Calculated properties

Compound  Method  Remark  Thermodynamic energy threshold E_thr at 0 K [eV]
gas-phase ion-pair formation e⁻ + WO(NMe2)2 → WO(NMe2)⁻ + NMe2⁺ (rearranged) + e⁻  r2SCAN-D4//ωB97X-D3(BJ)  not checked against measurements; a ground state's spin is unsure  9.11